Computed values

Crystal & Symmetry & Case & Theory & Remark & Result \\
\hline
YAuBi2 & C2/m & - & BEEF-vdW & - & density of states within about 0.4 eV of the Fermi level 0.484 states/eV per atom \\
Ti5AlSn2(100) & I4/mcm, no. 140 & thickness t = 10.5 Å & r2SCAN+D3(BJ)-ATM & - & surface energy 2.05 J/m² \\
HgGa2Se2 & - & (010)-oriented film, thickness ≈ 9 Å, indexed as {11-20} in the underlying hexagonal cell & WC & - & electron affinity 4.17 eV \\
Fe2GeO5 & Cmcm & (001) surface, 14.2 Å film & DFT-HSE06 & doubtful: it includes the strain energy of another functional's geometry & surface energy 1.47 J/m² \\
MgMo2Si2(100) & P4/mbm, no. 127 & thickness t = 13.2 Å & DFT-PBEsol & - & calculated band gap 0.00 eV \\
VCo2NiSi5 & Imm2, no. 44 & - & DFT-PBEsol & - & volume 12.8 Å³ per atom \\
Rh5Pt(110) & P4/mmm, no. 123 & thickness t = 7.6 Å & vdW-DF-cx & - & calculated band gap 0.00 eV \\
Ta6W5Mo(010) & Immm, no. 71 & thickness t = 13.6 Å & DFT-r2SCAN & - & surface energy 3.08 J/m² \\